First-principles data

amorphous SiO2 / r²SCAN+rVV10 (remark: a learned potential made the glass) / mean Born effective charge of oxygen: -1.61 e / mean Born effective charge of silicon: 3.22 e
Ge–Te–Se–S glass (40 at.% Ge, 21 at.% Te, 18 at.% Se and 21 at.% S) / r²SCAN+rVV10 (remark: a learned potential made the glass) / mean Born effective charge of germanium: 2.35 e / mean Born effective charge of sulfur: -1.98 e / mean Born effective charge of selenium: -1.70 e / mean Born effective charge of tellurium: -1.00 e
amorphous As19Ge11Se70 / r²SCAN+rVV10 (remark: a learned potential made the glass) / mean Born effective charge of arsenic: 1.66 e / mean Born effective charge of germanium: 2.43 e / mean Born effective charge of selenium: -0.83 e
InZnZrHfO<sub>x</sub> glass (In:Zn:Zr:Hf = 32:30:23:15) / r²SCAN+rVV10 (remark: a learned potential made the glass) / mean Born effective charge of hafnium: 5.00 e / mean Born effective charge of indium: 3.35 e / mean Born effective charge of oxygen: -2.36 e / mean Born effective charge of zinc: 2.20 e / mean Born effective charge of zirconium: 5.01 e